Calculated properties

Calculations on interstitial H in non-crystalline In-Zn oxide of metal ratio In:Zn = 1:1 (mean over sites, EF = Ec, versus ½H2) with DFT-HSE06 (remark: a learned potential made the glass; not checked against measurements) yield a formation energy (charge +1) of -1.06 eV.
Calculations on pyridine adsorbed on bare CoSi2(111), ending in a Si-Co-Si trilayer (adsorbed without dissociation, 0.91/nm²) with r2SCAN+rVV10 yield a deformation energy of the surface of 0.06 eV, a deformation energy of the adsorbate of 0.05 eV, an interaction energy of the deformed adsorbate and surface of -1.54 eV and a nonlocal dispersion term of the adsorption energy of -0.34 eV.
Calculations on a single N-for-O substitution in an amorphous oxide with cation composition In:Ga:Zn = 1:4:1 with DFT-HSE06 (remark: a learned potential made the glass; not checked against measurements, and a related check on crystals missed) yield a standard deviation over sites of the reaction energy of filling the O vacancy (from ½N2, charge 0 when empty and -1 when filled, Fermi level at the conduction band minimum) of 0.54 eV and a standard deviation over sites of the reaction energy of filling the O vacancy (from ½N2, charge +2 when empty and -1 when filled, Fermi level at the conduction band minimum) of 0.74 eV.
Calculations on the reaction HfCl4 → HfCl3* + Cl* on bare a-HfO2 (A = 1.19 nm² per cell) with r2SCAN+rVV10 (remark: not checked against measurements; one patch of a glass that a learned potential made; other bonds change too) yield a reaction energy (from the separated reactants to the adsorbed products) of -3.98 eV.
With ωB97M-V//r2SCAN+rVV10 with a CCSD(T) cluster correction, we obtain for the etch step (*Si)GeH(OH)2 → *SiH + Ge(OH)2(g) (Ge(OH)2 leaving) on Si(111), with one H on each top Si atom (1.15 nm² cell) (remark: not checked against measurements) a reaction energy (to the adsorbed products, before desorption) of 0.47 eV.
With r2SCAN+rVV10, we obtain for the etch step *PtCl3 + *Cl → PtCl4(g) (the Pt is an adatom, and takes Cl from the terrace) on Pt(111) with a terrace Cl coverage of 3.7 nm⁻² (surface area of 1.07 nm² per cell) (remark: not checked against measurements; a higher saddle may lie on the way; its electronic state is in doubt; the open-shell product is less sure) an overall barrier (largest rise from any state to a later one, desorption included) of 4.69 eV.
With HSE06 ΔSCF on r2SCAN+rVV10 geometries, we obtain for a Cl atom (no bond to the surface; accepting 3 H bonds from O) of reacted HCl (split into Cl (with no bond to the surface) and H (on O)) on OH-terminated MgO(111) with a bridging OH density of 13.1 nm⁻² (adsorbate coverage of 1.09 per nm²) (remark: its lab check passed, but had no case like this; other products may be lower) a core-level Cl 2p3/2 binding energy (from the vacuum level of the adsorbate-free surface, calibrated to one measured line) of 200.35 eV.
Calculations on the reaction Ru(EtCp)2 → C14H17Ru* + H* (by C-H scission, on the surface's metal atoms; Ru(EtCp)2 = bis(ethylcyclopentadienyl)ruthenium) at a full inhibitor layer of hexanethiol (bound by HexSH → C6H13S* + ½ H2; 5.6 per nm²) on bare TiN(100) slab (A = 1.78 nm² per cell) with optB88-vdW//r2SCAN+rVV10 (remark: not checked against measurements; from a constrained structure, not a true saddle) yield a transition-state energy (relative to the separated reactants) of 6.47 eV and a shift of the transition-state energy by the inhibitor (inhibited less uninhibited surface, each at its best site) of 6.25 eV.
With rev-vdW-DF2, we obtain for the band of the antisymmetric Si-N stretch of NH bonded to two Si (mixed with the bend of NH bonded to two Si; motion of the slab's own bonds; 9 modes per cell) on β-Si3N4(0001) with 6.0 Cl and 6.0 NH per nm² (in-plane cell area of 1.5 nm²) (remark: not checked against measurements) an infrared intensity (per cell, field normal to the surface) of 11 km/mol.
With HSE06-D3(BJ)//r2SCAN+rVV10 with a ωB97M-V cluster correction, we obtain for the etch step (*O)SiF3 + PF3(g) → *OPF2 + SiF4(g) (PF3 breaking the last Si-O back bond; once the site has reacted with 2 HF) on OH-terminated amorphous SiO2 (4.1 OH nm⁻²) (reaction site: Si, initial bonds to F: 1.56, 1.57 and 1.57 Å, to O: 1.60 Å, bond broken: 1.60 Å, cell area: 1.45 nm²) (remark: not checked against measurements; one patch of a glass that a learned potential made; one site of one small amorphous model; the surface is metastable, as it has a lower form) an adsorption energy before reaction (negative if bound) of -0.34 eV, a reaction energy (from the separated reactants to the separated products) of 0.39 eV and a reaction energy (from the separated reactants to the adsorbed products, before desorption) of 0.12 eV.
Calculations on the formation of GeF3(OOH) and Ge(OH)4 from H2O2 and Ge(OH)3(OGeF3) in aqueous solution (1 M undissociated species in pure water, implicit solvent only) with r2SCAN-D4/SMD//B3LYP-D4 (remark: checked against only a few measurements) yield a Gibbs energy of reaction at 25 °C of 19.9 kJ/mol.
Calculations on the gallium-vacancy pair (Ga_In–Vac_In) in bixbyite indium oxide in #206 (charge 0, spin 1/2, on the In site with 6 O at a mean 2.19 Å and the In site with 6 O at a mean 2.19 Å, about C1 symmetry, nucleus: In with 6 O at 2.13 to 2.44 Å, 3.28 Å from the atom with the most spin) with PBEsol on HSE06 geometries yield a quadrupole coupling eQVzz/h of ¹¹⁵In of 195 MHz and a net spin on the atom (in its Voronoi cell) of -0.001 electrons.